Simulation summary

Formula & Space group & Functional & Remark & Result \\
\hline
Mg4FeRh5 & P4/mmm & GGA-PBEsol & - & net moment 0.44 μB/atom \\
Sr3Mn2NiO9 & P-3m1 & GGA-PBEsol & doubtful: the cell and its end members may not have kept one structure & energy of mixing from SrNiO3 and SrMnO3 in the Pm-3m structure -13.12 meV/atom \\